Computed values

baddeleyite-type HfO₂, Mg–Sc complex (Mg_Hf–Sc_Hf), charge 0, spin 1/2, about C1 symmetry, nucleus: O with 1 O at 1.33 Å, 1 Sc at 2.28 Å, 1 Hf at 2.30 Å and 1 Mg at 2.44 Å, with the most spin
functional: HSE06
remark: the sign means little, as η is near 1
e²qQ/h for ¹⁷O: -14.2 MHz
EFG asymmetry parameter η: 0.95